DFT results

compound & symmetry & system & theory & result \\
\hline
N$_{2}$Ti$_{5}$ & No. 2 & neutral Va$_{Ti}$ center (site 1 of 3), 28-atom simulation cell & MS-PBEl & density of states within about 0.4 eV of the Fermi energy 0.767 states/eV per atom \\
Ba3Sc2WO9 & P-3m1 & neutral Ba vacancy (site 1 of 2), 30-atom cell & DFT (r2SCAN) & highest spin magnetic moment among all atomic sites 0.403 μ_B \\
Au$_{2}$CuLa$_{2}$Pt$_{3}$ & No. 8 & - & PET-MAD-S 1.6 (machine-learned potential) & volume 20.5 Å³ per atom \\
MgSnSr(001) surface & No. 62 & 4.4 Å thick film & hybrid DFT (HSE06) & electron affinity χ 1.90 eV \\
Li2Ba2ZrS5 & C2/m & - & HISS+SOC & calculated lowest direct bandgap 2.650 eV; reciprocal of the direction-averaged inverse hole effective mass 0.676 mₑ \\
Ag$_{4}$Au$_{5}$Ge(101) surface & No. 123 & 11.4 Å thick film & r2SCAN+SOC & calculated E$_{gap}$ 0.00 eV \\
Rb₃KZn₂Ge₂ & #6 & barium replacing rubidium (site 3 of 3), 1/12 substitution & DFT (PBEsol) & substitutional energy -0.41 eV \\
Cu$_{4}$GeLa$_{2}$P$_{2}$Sb & No. 24 & - & r2SCAN+SOC & calculated E$_{gap}$ 0.00 eV \\
Ge$_{2}$Mn$_{3}$SiZr$_{3}$ & - & (10-10) slab, approximately 11 Å thick, indexed in the ordered unit cell, with Pb on the outermost Ge sites & DFT (r2SCAN) & work function 3.85 eV \\
CuNi$_{2}$Sn$_{4}$(10-11) surface & No. 166 & 7.1 Å thick film & HISS & density of states within about 0.2 eV of the Fermi energy 0.356 states/eV per atom \\
Pt4NaNi11 & Amm2 & close pair & DFT (r2SCAN) & density of states within about 0.4 eV of the Fermi energy 1.010 states/eV per atom; near-E$_{F}$ spin polarization -69.13 %; total magnetic moment per cell 20.75 μ_B; highest spin magnetic moment among all atomic sites 0.972 μ_B; defect–defect interaction energy (negative if attractive) -0.348 eV \\
CHfW & No. 157 & Nb$_{W}$ center, Nb doping level: 11.1% & DFT (PBEsol) & density of states within about 0.4 eV of the Fermi energy 0.500 states/eV per atom \\
Cs2ThI6 & P-3m1 & - & SOGGA & average electronic part of the relative permittivity 3.584; orientationally averaged refractive index in the long-wavelength limit 1.893; birefringence (n$_{e}$ − n$_{o}$) -0.049 \\
Br$_{3}$CsCuFr$_{3}$ & No. 38 & - & DFT (PBEsol) & reciprocal of the direction-averaged inverse hole effective mass 1.560 mₑ; shear modulus (VRH average) 4.96 GPa; VRH-averaged elastic modulus E 12.92 GPa; highest Γ-point phonon frequency of the simulation cell 80.69 cm⁻¹; mixing enthalpy with respect to Cmmm Fr$_{4}$CuBr$_{3}$ and Cmmm Cs$_{4}$CuBr$_{3}$ 1.051 meV/atom; ν$_{VRH}$ 0.301 \\
CuK$_{2}$NbS$_{4}$ & No. 70 & Zn$_{Cu}$ center, sublattice concentration 1/4 & DFT (r2SCAN) & total magnetic moment per cell 1 μ_B; highest spin magnetic moment among all atomic sites 0.246 μ_B \\
Ba$_{3}$NiO$_{4}$ & No. 167 & As$_{Ni}$ center, sublattice concentration 1/4 & hybrid DFT (HSE06) & calculated maximum gap around the Fermi energy 0.920 eV; calculated occupied-unoccupied gap 0.838 eV; total magnetic moment per cell 5 μ_B; highest spin magnetic moment among all atomic sites 1.536 μ_B \\